Calculated properties

A (001) slab of CoCrSi2 (space group P21) (4.6 Å slab) was studied in PBE, where its average nearest-neighbor distance ⟨dNN⟩ equals 2.336 Å, its film thickness t from the outermost nuclear positions equals 3.290 Å and its separation of the closest pair of atoms equals 2.315 Å.
The (11-20) surface of wurtzite AlAs (space group P63mc) (4.0 Å film) was studied in PBEsol, where its ionisation energy equals 5.74 eV. When AlAs (F-43m) is measured, the ionisation energy is 6 eV.
Within PBE+D3(BJ), ordered InSe0.5S0.5 (space group Cm) is found to have a cell length a of 16.54 Å, a b of 3.961 Å, a lattice parameter c of 12.32 Å, a density of 5.090 g/cm³, an average nearest-neighbor distance ⟨dNN⟩ of 2.578 Å and an interaxial angle β in the conventional cell of 124.3 degrees.
The (111) surface of Mg3Lu (space group Pm-3m) (7.8 Å film) was studied in LDA, where its near-Fermi-level density of states (DOS, window half-width ≈ 0.2 eV) equals 0.882 states/eV per atom.
Within mBJ, a neutral vacancy on the Ge sublattice (site 1 of 3) in ordered Ge1.5Si1.5N4 (space group Pm) (supercell size: 28 atoms) is found to have a net spin magnetisation per cell of 4 Bohr magnetons and a largest atomic spin magnetic moment of 0.617 Bohr magnetons.
A neutral Li vacancy in alpha-LiGaO2 (space group R-3m) (28-atom cell) was studied in PBE, where its net spin magnetisation per cell equals 0.998 Bohr magnetons and its largest atomic spin magnetic moment equals 0.067 Bohr magnetons.
A (11-20) slab of MgZn2Te3 (space group P3m1) (6.5 Å slab) was studied in LDA (remark: doubtful: it includes the strain energy of another functional's geometry), where its surface formation energy equals 0.42 J/m².
Within LDA, an I atom occupying a Se lattice site in TeSe (space group P3221) (biaxial ε∥ = +1.6% on (0001), doping level 1/12) is found to have an energy of substitution of 0.21 eV.
A two-dimensional (2D) nanosheet of H4MgMnO4 was studied in PBEsol (remark: not the ground state; doubtful: the cell and its end members may not have kept one structure), where its enthalpy of mixing from the two-dimensional end members H2MgO2 and H2MnO2 of the same structure type equals 0.897 meV atom⁻¹.
A P atom occupying a Se lattice site (next to 1 Bi and 2 Sb) in a sheet of BiSbSe2Te (substitution level 1/8) was studied in PBEsol, where its work function equals 5.51 eV.
MgZnSSe (space group R3m) was studied in PBEsol, where its ΔEf equals -1.00 eV/atom.
A two-dimensional (2D) nanosheet of Bi2Te2S (space group R-3m) (2-layer slab) was studied in LDA, where its cleavage energy Ecl equals 0.27 J/m².
Within r2SCAN, SnGe (space group Imm2) is found to have a near-Fermi-level density of states (DOS, window half-width ≈ 0.4 eV) of 0.066 states/eV per atom.
A (010) slab of NiCu2 (space group Immm) (8.8 Å slab) was studied in r2SCAN, where its work function equals 4.77 eV.
A (100) slab of SiO2 (space group P21) (13.1 Å slab) was studied in HSE06@PBE, where its computed electronic band gap equals 3.68 eV. As measured, bulk SiO2 (phase not stated) has a band gap of 9.0 eV (indirect).
A two-dimensional (2D) nanosheet of PtSnMoSe6 (space group R3) (2-layer slab) was studied in rev-vdW-DF2 (remark: doubtful: the cells may differ in a second way, such as a distortion that only some of them made, so their differences needn't come from the stated change), where its computed electronic band gap equals 0.35 eV.
Within r2SCAN, a neutral vacancy on the C sublattice (site 3 of 3) in Si5C3Ge2 (space group Cm) (supercell size: 30 atoms) is found to have a near-Fermi-level density of states (DOS, window half-width ≈ 0.4 eV) of 0.186 states/eV per atom.
Ni substituting for Mn in AlB2-type MnB2 (space group P6/mmm) (1 in 8) was studied in vdW-DF-cx, where its near-Fermi-level density of states (DOS, window half-width ≈ 0.4 eV) equals 0.366 states/eV per atom, its spin polarization P close to the Fermi level equals 23.41 %, its net spin magnetisation per cell equals 2.869 Bohr magnetons and its largest atomic spin magnetic moment equals 2.176 Bohr magnetons.
HfCoNiSi2 (space group I-4m2) was studied in WC, where its magnetization M equals 0.06 μB/atom.
A (100) slab of TaWN2 (space group Pmn21) (4.6 Å slab) was studied in PBEsol, where its surface formation energy equals 1.71 J/m².
Within r2SCAN, neutral H at an interstitial site in ordered TiSi0.875Ge0.125 (space group C2/m) (supercell size: 32 atoms) is found to have a near-Fermi-level density of states (DOS, window half-width ≈ 0.4 eV) of 0.517 states/eV per atom.
Zr2SnGeSi2N8 (space group Pm) was studied in MACE-MPA-0 (machine-learned potential), where its ΔEf equals -0.70 eV/atom.
A two-dimensional (2D) nanosheet of W3TeSe5 was studied in PET-OMAD-S+D3(BJ) (machine-learned potential) (remark: doubtful: the cell and its end members may not have kept one structure), where its enthalpy of mixing from the two-dimensional end members WTe2 and WSe2 of the same structure type equals 4.079 meV atom⁻¹.
Ga4PAs2Sb (space group Pm) was studied in PBEsol, where its cell length a equals 7.009 Å, its b equals 4.043 Å, its lattice parameter c equals 7.016 Å, its density equals 5.151 g/cm³, its average nearest-neighbor distance ⟨dNN⟩ equals 2.434 Å and its interaxial angle β in the conventional cell equals 109.5 degrees.